Simulation summary

Formula & System & Functional & Remark & Initial-state Bader charge of Ru (no core hole) [e] & Final-state partial charge on Ru from Bader analysis, including the charge of the core hole [e] \\
\hline
bare RuAl(110) & surface Ru atom (bonded to 6 Al and 4 Ru, and to Si and Cl of the adsorbate; 0.2 Å above the adsorbate-free surface's top heavy atom) beside reacted SiHCl3 (split into Cl2Si (on Ru), H (on Ru) and Cl (on Al and Ru)), coverage 1.00 per nm² & r2SCAN on r2SCAN+rVV10 geometries & other products may be lower & -1.53 & -1.41 \\
ruthenium (0001) bearing a complete H adlayer in the fcc positions & surface Ru atom (bonded to 3 H and 9 Ru, and to C of the adsorbate; 0.5 Å above the adsorbate-free surface's top heavy atom) beside intact adsorbed CO, coverage = 0.99/nm2 & r2SCAN on r2SCAN+rVV10 geometries & - & 0.34 & 0.01 \\